Relaxed structures from a DFT study of the aqueous cleavage of the B-O bond of B(OH)2-OSi(OH)3 (a cluster model of borosilicate glass) by HF with H3PO4; 3 further explicit waters, its parts already together

They can include metastable forms and fragments. Learned potentials proposed many of the starting structures.

An intermediate (1 B, 1 F, 15 H, 13 O, 1 P and 1 Si atoms, singlet), relaxed in B3LYP-D4 in a continuum of water:
32
pbc="F F F"
O 0.978 -4.52 1.409
Si 0.539 -2.963 1.215
O -1.074 -2.728 1.513
O 1.31 -2.022 2.297
O 0.895 -2.614 -0.319
B 0.912 -1.578 -1.276
O 1.601 -0.352 -0.769
O -0.512 -1.114 -1.639
F 1.521 -1.969 -2.466
O -1.518 0.59 -0.135
P -1.003 0.709 1.297
O -1.819 -0.246 2.264
O -1.371 2.102 1.914
O 0.483 0.404 1.389
O -0.728 2.654 -1.751
O 1.664 1.573 -2.406
O -0.586 4.145 0.54
H 0.798 -4.959 2.254
H -1.727 -3.136 0.922
H 1.111 -1.06 2.19
H 1.202 0.016 0.108
H -1.133 -1.845 -1.801
H -0.975 -0.404 -0.987
H 0.809 2.05 -2.235
H -1.645 -1.207 2.068
H -1.035 2.918 1.399
H -1.114 1.896 -1.245
H 0.334 4.393 0.721
H 2.368 2.211 -2.21
H 1.664 0.435 -1.448
H -1.369 2.871 -2.445
H -0.581 3.751 -0.367

A reactant or product on its own (1 F, 10 H, 7 O and 1 P atoms, singlet), relaxed in B3LYP-D4 in a continuum of water:
19
pbc="F F F"
F -0.952 0.09 -2.336
O -1.926 -1.243 1.189
O 1.839 -1.43 -0.032
O -0.635 -1.848 -0.934
O -1.18 1.34 1.087
P 0.108 1.783 0.494
O 0.408 3.26 0.981
O 0.146 1.819 -1.058
O 1.366 0.98 1.001
H -2.89 -1.302 1.109
H -1.713 -0.273 1.209
H -1.201 -1.669 -0.092
H 2.534 -1.425 -0.711
H 2.141 -2.061 0.643
H 0.318 -1.785 -0.632
H -0.792 -1.017 -1.582
H 1.251 3.643 0.678
H -0.353 1.061 -1.611
H 1.531 0.078 0.597
